Calculated properties

Q: What does transition-state theory on HSE06-D3(BJ)//r²SCAN+rVV10 give for RuO4 adsorbed on a full inhibitor layer of butyltrihydroxysilane (bound by Si(nBu)(OH)3 → SiC4H11O3* + H*; 2.8 per nm²), less one molecule per cell, on methylated amorphous SiO$_2$ with 2.8 × 10¹⁴ Si-CH$_3$/cm² and 1.4 × 10¹⁴ OH/cm² (SiOCH model) (1.45 nm² cell) (remark: not checked against measurements; one patch of a glass that a learned potential made; the slab may have a lower form; with estimated vibrations)?
A: The Arrhenius activation energy E$_a$,des for desorption of the intact molecule, T = 250 °C is 0.71 eV, the log10 of the rate coefficient for molecular desorption in s⁻¹ at 150 °C is 6.9, the log10 of the rate coefficient for molecular desorption in s⁻¹ at 250 °C is 8.6 and the log10 of the rate coefficient for molecular desorption in s⁻¹ at 350 °C is 9.7.

Q: What does transition-state theory on optB88-vdW//r²SCAN+rVV10 give for tricarbonyl(cycloheptatriene)molybdenum adsorbed on a full inhibitor layer of (dimethylamino)trimethylsilane (bound by SiMe3(NMe2) → SiC5H14N* + ½ H2; 2.0 per nm²), less one molecule per cell, on clean W(110) surface (1.48 nm² cell) (remark: not checked against measurements; the adsorbed molecule has taken so much charge that it has all but reacted; with estimated vibrations)?
A: The Arrhenius activation energy E$_a$,des for desorption of the intact molecule, T = 250 °C is 5.34 eV, the log10 of the rate coefficient for molecular desorption in s⁻¹ at 150 °C is -41.9, the log10 of the rate coefficient for molecular desorption in s⁻¹ at 250 °C is -29.8 and the log10 of the rate coefficient for molecular desorption in s⁻¹ at 350 °C is -21.5.

Task: estimate the transition-state theory on r²SCAN+rVV10 result for H2O adsorbed on a full inhibitor layer of ethanol (bound by EtOH + OH* → C2H5O* + H2O; 5.9 per nm²) on amorphous HfO$_2$ surface with an OH density of 6.7 nm⁻² (1.19 nm² cell) (remark: this method missed its lab check on layers' densities and losses; one patch of a glass that a learned potential made; the reference surface relaxed to a lower form).
Answer: Arrhenius activation energy E$_a$,des for desorption of the intact molecule, T = 250 °C 1.02 eV, log10 A (s⁻¹), molecular desorption, 250 °C 16.6, log10 of the rate coefficient for molecular desorption in s⁻¹ at 150 °C 4.4, log10 of the rate coefficient for molecular desorption in s⁻¹ at 250 °C 6.7, log10 of the rate coefficient for molecular desorption in s⁻¹ at 350 °C 8.3 and log10 of the rate coefficient for molecular desorption in s⁻¹ at 450 °C 9.4

Q: What does transition-state theory on r²SCAN+rVV10 give for bis(cyclopentadienyl)ruthenium adsorbed on β-Si$_3$N$_4$(0001) with 6.0 × 10¹⁴ cm⁻² OH and 6.0 × 10¹⁴ cm⁻² NH (1.50 nm² cell) (remark: not checked against measurements; the slab has a lower form)?
A: The Arrhenius activation energy E$_a$,des for desorption of the intact molecule, T = 250 °C is 0.56 eV, the log10 A (s⁻¹), molecular desorption, 250 °C is 16.7, the log10 of the rate coefficient for molecular desorption in s⁻¹ at 150 °C is 10.1, the log10 of the rate coefficient for molecular desorption in s⁻¹ at 250 °C is 11.3, the log10 of the rate coefficient for molecular desorption in s⁻¹ at 350 °C is 12.2 and the log10 of the rate coefficient for molecular desorption in s⁻¹ at 450 °C is 12.8.

Task: estimate the transition-state theory on optB88-vdW//r²SCAN+rVV10 result for trichloro(cyclopentadienyl)hafnium adsorbed on a full inhibitor layer of aniline (bound by aniline → C6H6N* + ½ H2; 1.9 per nm²), less one molecule per cell, on bare Ru(0001) (1.57 nm² cell) (remark: not checked against measurements; with estimated vibrations).
Answer: Arrhenius activation energy E$_a$,des for desorption of the intact molecule, T = 250 °C 2.13 eV, log10 of the rate coefficient for molecular desorption in s⁻¹ at 150 °C -6.3, log10 of the rate coefficient for molecular desorption in s⁻¹ at 250 °C -1.4 and log10 of the rate coefficient for molecular desorption in s⁻¹ at 350 °C 1.9